Ni2ZrTe3 (P21/m) | r²SCAN+rVV10 (remark: the magnetic order is undecided) | largest atomic moment 0.34 μB | magnetisation 0.06 T | size of the spin polarisation at Fermi level 44 % | lead of parallel spins over the best other order 0.0 meV per magnetic atom
Ca2TiReO6 (P21/c) | r2SCAN meta-GGA | shear modulus 97 GPa | Young's modulus 250 GPa